First-principles data

rhombohedral ordered ScIn₀.₅Al₀.₅O₃ (space group No. 146) (at p = 6 GPa) was studied in GW (G0W0 from PBEsol), where its calculated band gap equals 5.78 eV.
Within PW91, HfZr3N4 (space group P4/mmm) is found to have a calculated band gap of 0.00 eV.